Computed values

Task: estimate the TASK on r2SCAN geometries result for GaN (P63mc) at a doping level of 2.7×10²¹ cm⁻³ (6.25% substitution of Ga by Ge) (neutral dopants in a periodic supercell, undoped r2SCAN lattice parameters, without SOC) (remark: the same calculation in HSE06 missed its lab check).
Answer: optical effective mass along c (undoped host with as many electrons in rigid bands) 0.557 m_e and optical effective mass perpendicular to c (undoped host with as many electrons in rigid bands) 0.629 m_e